DFT results

Compound & Symmetry & System & Theory & Result \\
\hline
Fe5Co3 & I4/mmm & - & HISS & near-Fermi-level density of states (DOS, window half-width ≈ 0.2 eV) 0.232 states/eV per atom; electron spin polarization in an energy window around EF -14.90 %; largest single-site spin moment (m_max) 3.197 Bohr magnetons \\
LiMnF4 & P21/c & - & HSEsol & largest single-site spin moment (m_max) 3.446 Bohr magnetons \\
BaNb7O9 & P4/mmm & Cd substitutional on Nb (Cd_Nb) (site 3 of 3), 7.14% Cd & r2SCAN meta-GGA & lattice parameter a 4.204 Å; cell length c 12.55 Å; average nearest-neighbor distance at the 4-coordinate dopant site 2.341 Å; relative change in mean atomic volume 1.037 % \\
Ti3Nb2Al2 (0001) surface & R-3m & 13.3 Å film & SCAN+rVV10 & WF 3.2 eV \\